First-principles data

| Crystal | Symmetry | System | Functional | Remark | Result |
|---|---|---|---|---|---|
| pristine Cu(111) | - | Cl atom (in Cl5Si2; bonded to Si; Cl-Si 2.12 Å; one of 3 alike) of reacted Si2Cl6 (split into Cl5Si2 (on Cu) and Cl (on Cu)), adsorbate coverage of 1.14 per nm² | RPBE ΔSCF on r2SCAN+rVV10 geometries | its lab check passed, but had no case like this; other products may be lower | core-level Cl 2p3/2 binding energy (from the Fermi level, calibrated to one measured line) 198.92 eV |
| hydroxylated α-cristobalite SiO2(101) (single silanols, 4.9 OH/nm²) | - | C atom (in C6H18HfN3; bonded to 2 H, N and C; one of 2 alike) of the adsorbed product of the step O-Hf(NEtMe)3* + NH3 → O-Hf(NH2)(NEtMe)2* + HNEtMe (earlier: Hf(NEtMe)4 binds at O-H and loses NEtMe as HNEtMe), adsorbate coverage of 0.61 per nm² | r2SCAN on r2SCAN+rVV10 geometries | the product may have lower forms | Bader charge of C (ground state) 0.40 e; Bader charge of C (with the core hole, counting its charge) -0.72 e; adsorbate's gain of Bader electrons with the core hole (which overstates the charge transfer) 0.07; range of the initial-state C 1s shifts over the like atoms (highest less lowest) 0.06 eV |
| hydrolysis of the Ge–O bond in the GeO2 cluster model Ge(OH)3-OGe(OH)3 by H2O in aqueous solution | - | neat H₂O, associative path, 3 added explicit H₂O | PBE0-D3(BJ)/SMD//B3LYP-D4 | this method missed its lab check | Gibbs energy barrier at 25 °C (largest rise from the reactants or any minimum reached first) 49.1 kJ/mol; log10 of the Eyring rate per bond in s⁻¹ (25 °C, in pure water) 4.2 |
| AlH2Cl* → AlH2* + Cl* on Mo(110) | - | - | harmonic transition-state theory on RPBE//rev-vdW-DF2 | no saddle, as the path falls straight to the products | log10 of the forward rate constant in s⁻¹ (200 °C) 8.8; log10 of the forward rate constant in s⁻¹ (300 °C) 9.4; log10 of the forward rate constant in s⁻¹ (400 °C) 9.8; log10 of the backward rate constant in s⁻¹ (300 °C, per site at unit coverages) 10.0; log10 of the reaction probability per collision from the gas (300 °C) 0.0 |
| 4H-SiC | P63mc | C on Si's site next to interstitial O, 4H polytype, charge 0, C1 symmetry, local vibrational mode: the 4th highest of 6, mostly of atoms other than the defect's O and C, in a phonon gap | DFT-r2SCAN | its lab check passed, but had no case like this | harmonic wavenumber 689 cm-1; harmonic wavenumber (¹³C in place of ¹²C at the defect's C) 687 cm-1 |
| bare Rh(111) surface | - | reaction SiH2Cl2 → SiH2Cl* + Cl* (dissociative adsorption), A = 0.99 nm² per surface cell | rev-vdW-DF2//r2SCAN+rVV10 | not checked against measurements; its electronic state is in doubt; r2SCAN+rVV10's magnetism here may be an artefact | adsorption energy before reaction (negative if bound) -0.50 eV |
| a free-standing (011) film of 8 cation layers cut from polar orthorhombic (Pca21) HfO2 | - | polar axis c, 1×2 cell, with 1 × (F⁻ added on the positive face and O replaced by F on the negative face) per 74 Å² cell | one-shot HSE06 on r2SCAN+rVV10 orbitals and geometries | not checked against measurements; the k-mesh can miss a band edge | ionisation energy (polarization's positive face) 7.57 eV; ionisation energy (polarization's negative face) 7.96 eV; electron affinity (polarization's positive face) 2.41 eV; electron affinity (polarization's negative face) 2.80 eV; theoretical band gap (counting any surface states) 5.16 eV |
| amorphous Al2O3 surface bearing 7.2 OH groups per nm² | - | reaction C4H7O2* + H* → C3H8 + CO2* at a full inhibitor layer of butanoic acid (bound by nPrCOOH + OH* → C4H7O2* + H2O; 4.5 per nm²), A = 1.11 nm² per cell | HSE06-D3(BJ)//r2SCAN+rVV10 | r2SCAN+rVV10 missed its lab check on layers' densities and losses; a product that is written as adsorbed lies loose; one patch of a glass that a learned potential made; other bonds change too; the slab has a lower form | reaction energy (to the adsorbed products) 0.74 eV; reaction energy (to the separated products) 0.92 eV; desorption energy of the gaseous product 0.18 eV |
| the gas-phase dissociation GeClI → GeI + Cl | - | - | PBE0-D3(BJ)//ωB97X-D3(BJ) | not checked against measurements | bond dissociation energy at 0 K 3.94 eV |
| bulk solid phase of ZrF4 | C2/c | etch reaction ZrF4(s) + 2 CH3OH(g) → ZrF2(OCH3)2(g) + 2 HF(g) | HSE06-D3(BJ)//r2SCAN+rVV10 | only r2SCAN+rVV10 has a lab check's verdict | overall reaction energy per atom removed 3.02 eV |
| gaseous InH3(NCMe) | - | name: (acetonitrile)trihydridoindium | B2GP-PLYP-D3(BJ)//ωB97X-D3(BJ) | not checked against measurements | vertical ionization energy 9.30 eV; adiabatic ionization energy (the cation is in loosely held pieces) 8.27 eV; adiabatic electron affinity (the anion is in loosely held pieces) 0.37 eV; anion vertical detachment energy (the anion is in loosely held pieces) 1.57 eV |
| the reaction SiN(CH3)2* → N(CH3)2* + Si* on Si-terminated C54-TiSi2(111) | - | - | harmonic transition-state theory on rev-vdW-DF2 | this method missed its lab check on barriers; the surface itself rearranges | log10 of the forward rate constant in s⁻¹ (200 °C) 7.4; log10 of the forward rate constant in s⁻¹ (300 °C) 8.2; log10 of the forward rate constant in s⁻¹ (400 °C) 8.8; log10 of the backward rate constant in s⁻¹ (300 °C, per site at unit coverages) 8.2 |
| amorphous In-Zn oxide (In:Zn = 1:5) | - | Zn atom (neighbours O at 1.88, 1.93 and 1.95 Å; H at 1.74 Å; nearest metal Zn at 2.92 Å; 1.74 Å from the defect) at interstitial H (charge 0; as H on metal; nearest metals Zn at 1.7 Å, Zn at 1.7 Å, Zn at 2.4 Å, Zn at 2.5 Å and Zn at 2.9 Å) | HSE06 on r2SCAN geometries | a learned potential made the glass; the structure isn't a minimum in HSE06; this form is never the stable one in HSE06 | net s spin on the atom (in its PAW sphere) -0.009 electrons; net p spin on the atom (in its PAW sphere) 0.017 electrons; net d spin on the atom (in its PAW sphere) 0.044 electrons |
| NH2 adlayer on the W(110) surface | - | in-plane cell area 1.14 nm² | rev-vdW-DF2 | - | mean formation energy per adsorbate (10.5 per nm², against NH3(g) and H2(g)) -0.99 eV; mean formation energy per adsorbate (12.3 per nm², against NH3(g) and H2(g)) -0.82 eV; mean formation energy per adsorbate (14.1 per nm², against NH3(g) and H2(g)) -0.66 eV |
| clean Si0.5Ge0.5(001)-2×1, strained to the lattice of Si (−2.0%) | - | reaction PH3(g) → PH2* + H* (dissociative adsorption) at the two atoms of one dimer (bare Ge and bare Ge), 2.36 nm² cell | transition-state theory on HSE06-D3(BJ)//r2SCAN+rVV10 | r2SCAN+rVV10 missed its lab check on barriers; one random arrangement of the alloy | log10 of the rate of crossing the barrier in s⁻¹ (from the gas at 1 Torr, per free site, 400 °C) 2.9; log10 of the rate of crossing the barrier in s⁻¹ (from the gas at 1 Torr, per free site, 600 °C) 2.8; log10 of the rate of crossing the barrier in s⁻¹ (from the gas at 1 Torr, per free site, 800 °C) 2.8; log10 of the rate of crossing the barrier in s⁻¹ (from the gas at 1 Torr, per free site, 1000 °C) 2.8 |
| oxidative addition Ir(acac)(CO)2 (g) + SiH2Cl2 (g) → IrH(SiHCl2)(acac)(CO)2 (g) | - | acac: acetylacetonate | ωB97X-D3(BJ) | - | reaction entropy at 298 K and 1 bar -158.9 J/(mol K); zero-point contribution to the reaction enthalpy 2.2 kJ/mol |